Simulation summary

Q: What does r2SCAN give for a neutral La antisite on the Bi site in Bi2ClLaO4 in P4/mmm, tetragonal (32-atom supercell, elemental reference states)?
A: The formation energy is -6.10 eV.

Task: estimate the PBEsol result for a neutral Al antisite on the P site in ordered AlP0.5As0.5 in R3m, rhombohedral (biaxially strained by +1% in the (0001) plane ({111} in cubic notation), cell of 64 atoms, elemental reference states).
Answer: formation energy 3.97 eV

Q: What does PET-OMat-S (machine-learned potential) give for the neutral S vacancy (next to 1 Zr) in orthorhombic perovskite barium zirconium trisulfide (40-atom supercell, elemental reference states)?
A: The formation energy is 2.91 eV.

Task: estimate the PBE result for the neutral Cl vacancy (next to 2 Ag and 4 Na) in Ag3Br2Cl2Na in P4mm, tetragonal (32-atom supercell, elemental reference states).
Answer: formation energy 3.35 eV

Q: What does SevenNet-l3i5 (machine-learned potential) give for the neutral Ti vacancy in ordered Hf0.5Ti0.5C in R-3m, rhombohedral (28-atom supercell, elemental reference states)?
A: The formation energy is 7.67 eV.

Q: What does PBE give for the neutral Ir vacancy in A15 IrNb3 (32-atom cell, Ir-rich growth conditions) (remark: doubtful: it includes the strain energy of another functional's geometry)?
A: The formation energy is 4.96 eV.

Q: What does PBE+D3(BJ) give for a neutral O interstitial in tellurium in C2, monoclinic ((11-20) biaxial strain ε = -2%, 24-atom cell, relative to the pure elements)?
A: The formation energy is -0.49 eV.

Task: estimate the r2SCAN result for a neutral S-on-W antisite in WTaS4 in P-3m1 (48-atom cell, from the pure elements) (remark: doubtful: it includes the strain energy of another functional's geometry).
Answer: formation energy 6.67 eV